| Crystal | Symmetry | System | Functional | HSE06 CBO vs. GaAs at the lowest-energy facet [eV] | HSE06 hole injection barrier from GaAs at the lowest-energy surface [eV] | HSE06 limiting barrier height for carriers from GaAs [eV] |
|---|---|---|---|---|---|---|
| Hf1 O8 W2 | P-3m1 | (0001) slab, against: GaAs | band alignment (HSE06, as a correction to r2SCAN+rVV10) | -1.19 | 4.93 | -1.19 |